{"formula": "GeSiP2", "sg": "R3m", "xc": "DFT-r2SCAN", "V/N [Å3/atom]": 22.1}
{"formula": "CsRbO", "sg": "P21/m, monoclinic", "xc": "r2SCAN+rVV10", "V/N [Å3/atom]": 27.7}
{"formula": "Co3InC", "sg": "Pm-3m, cubic", "xc": "DFT-r2SCAN", "V/N [Å3/atom]": 11.2}
{"formula": "K2CoH7", "sg": "P3m1", "case": "no spin", "xc": "DFT-r2SCAN", "V/N [Å3/atom]": 11.8}